Computed values

r2SCAN gives MnZnGe (I4/mmm) an electronic DOS in a window of about ±0.4 eV centered on the Fermi energy of 0.381 states/eV per atom, a spin polarisation of the electronic states near the Fermi level of -18.07 %, a highest Γ-point phonon frequency of the simulation cell of 289.2 1/cm and a largest atomic spin magnetic moment of 2.655 Bohr magnetons.

HSE06 predicts that Mn<sub>3</sub>HgSe<sub>3</sub>Te (P3m1) (remark: not the ground state) has a magnetic moment of 1.88 μB per atom.

r2SCAN predicts that Ba<sub>4</sub>SeS<sub>5</sub> (Cm) has a V/N of 30.3 Å^3/atom.

PBEsol gives BiSnCu (P6<sub>3</sub>mc) (at 1 GPa) (remark: without LO-TO splitting) a highest phonon wavenumber at q = 0 (without LO–TO splitting) of 177 1/cm.

SevenNet-0 (machine-learned potential) gives Ga<sub>3</sub>InSbAs<sub>3</sub> (Amm2) a minimum optical phonon frequency ω<sub>min</sub> at the Γ point (imaginary modes negative) of 48.97 1/cm.

PBEsol predicts that trigonal AgC2N3 (P3121) (+3% uniaxial strain along [1-100]) has a mean clamped-ion dielectric constant of 3.940 and a static refractive index n(0) averaged over directions of 1.985.

r2SCAN predicts that Zn<sub>5</sub>S<sub>4</sub>Te (P3m1) has a minimum optical phonon frequency ω<sub>min</sub> at the Γ point (imaginary modes negative) of 23.59 1/cm.

r2SCAN gives TaNb2Mo5 (I4/mmm) (-0.5% biaxial strain in the (001) plane) an electronic DOS in a window of about ±0.2 eV centered on the Fermi energy of 0.512 states/eV per atom, a strain-induced change in total energy of 1.135 meV atom⁻¹ and a ⟨σ<sub>∥</sub>⟩ (tension positive) of -2.318 GPa.